DFT results

niobium nitride (Nb3N) (space group P2_1/m) | r²SCAN | formation energy: -0.66 eV/atom
calcium iridium oxide (CaIrO4) (space group P2/c) | r²SCAN | bulk modulus: 106 GPa
Sr8Mo8O23 (space group I4/mmm), double counting: following, bands: pbesol, kelvin: 600 | PBEsol+DMFT at 600 K, paramagnetic | paramagnet's gap by DMFT: 0.0 eV | mass enhancement by DMFT: 1.84 | electronic heat capacity coefficient γ by DMFT, per formula unit: 92.1 mJ/(mol K²) | paramagnet's largest lasting local moment along one axis by DMFT: 1.07 μB | largest instantaneous local moment along one axis by DMFT: 2.02 μB
V-Mn-Ga compound V3Mn4Ga (space group Im-3m) | GGA-PBEsol | largest atomic moment: 0.82 μB | magnetisation: 0.24 T | size of the spin polarisation at Fermi level: 76 %
Sn2SiTe6 (space group Cm) | r²SCAN+rVV10 | density: 5.95 g/cm³ | energy above competing phases: 16 meV/atom | cohesive energy: 3.13 eV/atom | states at Fermi level: 0.34 per eV per atom
manganese cobalt boride (MnCo2B4) (space group Immm) | r²SCAN | largest atomic moment: 2.41 μB | magnetisation: 0.00 T | size of the spin polarisation at Fermi level: 0.00 % | lead of parallel spins over the best other order: -82 meV per magnetic atom
InRhVO6 (space group P21) | r²SCAN (remark: the magnetic order is undecided) | largest atomic moment: 0.47 μB | magnetisation: 0.11 T | lead of parallel spins over the best other order: 0.0 meV per magnetic atom
lithium bismuth sulfide (LiBiS2) (space group Pnma) | r²SCAN+rVV10 | net magnetic moment: 0.00 μB/atom
silver vanadium oxide (AgV2O5) (space group Pnma) | r²SCAN+U | volume: 13.4 Å³/atom
Mn2Be (space group I4/mcm), (101) surface | r²SCAN | surface energy: 2.21 J/m2
Mn-Zn compound Mn3Zn (space group Cmcm) | r²SCAN | density: 6.60 g/cm³ | cohesive energy: 2.85 eV/atom | states at Fermi level: 0.492 per eV per atom
ZnOs2O6 (space group P42/mnm), couplings: orders-hse06, transition: Néel, kelvin: 300 | UppASD on a fit to orders in HSE06 | frequency of the highest magnons at 300 K: 48.2 THz | Néel temperature that the spin dynamics takes: 1332 K
ordered CuIn0.75Al0.25Se2 (space group P1) | a photovoltaic cell's simulation (drift-diffusion, with HSE06's gap and AMSET on r²SCAN's bands) | cell efficiency under the laser at 638 nm: 27.4 % | fill factor under the laser at 638 nm: 79 % | short-circuit current per watt under the laser at 638 nm: 488 mA/W | open-circuit voltage under the laser at 638 nm: 0.71 V
cobalt scandium selenide (Co2Sc2Se5) (space group R-3m) | r²SCAN+rVV10 | volume: 22.1 Å³/atom
yttrium tungsten oxide (Y2W2O7) (space group C2) | r²SCAN+U (remark: the magnetic order is undecided) | net magnetic moment: 0.00 μB/atom
cupric thiocyanate (Cu(SCN)2) (space group P-1), (0 0 1) slab | r²SCAN+rVV10 | surface energy: 0.12 J/m2
protactinium antimonide (PaSb) (space group R-3m) | r²SCAN+rVV10 | volume: 29.7 Å³/atom
Li-Cd-Bi compound LiCdBi (space group Pnma), (1 0 1) slab | r²SCAN+D4 (remark: perhaps lowered by a distortion) | surface energy: 0.39 J/m2
iron aluminum boride (Fe3Al2B2) (space group Cmmm), (1 0 1) slab | r²SCAN | surface energy: 1.93 J/m2
V5Tc5O24 (space group C2) | HSE | largest atomic moment: 1.48 μB | magnetisation: 0.00 T | lead of parallel spins over the best other order: -67 meV per magnetic atom
tetraarsenic pentasulfide (As4S5) (space group P2_1/m) | r²SCAN+rVV10 | computed band gap: 1.95 eV
strontium copper scandium fluoride (SrCuScF6) (space group P1) | r²SCAN (remark: the magnetic order is undecided) | largest atomic moment: 0.76 μB | magnetisation: 0.04 T | size of the spin polarisation at Fermi level: 2 % | lead of parallel spins over the best other order: 0.0 meV per magnetic atom
cerium cobalt selenide (Ce2CoSe4) (space group P2_1) | r²SCAN | density: 5.83 g/cm³ | energy above competing phases: 49 meV/atom | cohesive energy: 4.88 eV/atom
NiRuTe4 (space group P-1) | r²SCAN | volume: 24.8 Å³/atom